Calculated properties

1. InP(110) slab, initially bare, with Cl surface coverage of 10.9 atoms per square nanometre, lateral cell area of 1.47 nm²: r2SCAN+rVV10 (remark: a rebuilt layer, which a real surface needn't reach) mean Bader charge before the modification (lifted surface P bonded to 1 Cl of the added atoms) -0.82 e, mean Bader charge after the modification (lifted surface P bonded to 1 Cl of the added atoms) 0.57 e
2. β-Si$_{3}$N$_{4}$(0001) surface with NH$_{2}$ and NH densities of 6.0 and 6.0 per nm², after 5.3 HF per nm² were adsorbed, lateral cell area of 1.50 nm²: r2SCAN+rVV10 mean Bader charge before the modification (lifted surface N bonded to 1 H of the added atoms) -1.57 e, mean Bader charge after the modification (lifted surface N bonded to 1 H of the added atoms) -1.12 e
3. initially bare 4H-SiC(11-20), after adsorbing 14.9 O per nm², 1.07 nm² cell: r2SCAN+rVV10 (remark: a lower structure may exist; a rebuilt layer, which a real surface needn't reach) mean Bader charge before the modification (surface Si bonded to 1 O of the added atoms) 2.91 e, mean Bader charge after the modification (surface Si bonded to 1 O of the added atoms) 2.99 e, mean length of the intact back bonds to C before the modification (surface Si bonded to 1 O of the added atoms) 1.887 Å, mean length of the intact back bonds to C after the modification (surface Si bonded to 1 O of the added atoms) 1.900 Å
4. H-passivated Ge(110) (one H per top Ge atom) in which 6.6 H/nm² have been swapped for Cl, lateral cell area of 1.36 nm²: r2SCAN+rVV10 mean Bader charge before the modification (surface Ge bonded to 1 Cl of the added atoms) 0.31 e, mean Bader charge after the modification (surface Ge bonded to 1 Cl of the added atoms) 0.49 e, mean length of the intact back bonds to Ge before the modification (surface Ge bonded to 1 Cl of the added atoms) 2.433 Å, mean length of the intact back bonds to Ge after the modification (surface Ge bonded to 1 Cl of the added atoms) 2.425 Å